Calculations on RbCdInBr6 (space group P312) with r2SCAN yield a wavenumber of the lowest-lying optical phonon at the Brillouin zone centre (negative if imaginary) of 36.26 cm^-1, an average electronic part of the relative permittivity of 3.031, a long-wavelength refractive index n_∞ averaged over polarisation directions of 1.741 and an optical birefringence (extraordinary minus ordinary) of -0.147.
With r2SCAN, we obtain for scandium zinc tin oxide (Sc2ZnSnO6) (space group #146) a theoretical energy gap of 3.8 eV.
With rMGGAC, we obtain for Al3BP4 (space group #25) a theoretical minimum direct band gap of 1.616 eV.
Calculations on B2NAs (space group #31) (cell parameters taken from B2NP) with r2SCAN yield an average nearest-neighbor distance of 1.658 Å and a mean distance between the arsenic site and the 4 closest atoms of 1.937 Å.
Calculations on ordered SnCdSe1.5Te0.5 (space group #6) (cell parameters taken from Zn2Cd2Se3Te) with HSE06 (remark: doubtful) yield a theoretical energy gap of 0.2 eV.
With PBEsol, we obtain for Sc3SeS (space group P2/m) (on the lattice of In3SeS) (remark: without LO-TO splitting) an ω_max(Γ) of 278 cm^-1.
Calculations on WZrS2Se2 (space group P3m1) (+0.8% biaxial strain in the (0001) plane) with rVV10 (remark: without LO-TO splitting) yield an ω_max(Γ) of 361 cm^-1.
Calculations on La2CdSi (space group Fm-3m) with optB88-vdW yield a wavenumber of the lowest-lying optical phonon at the Brillouin zone centre (negative if imaginary) of 108.8 cm^-1.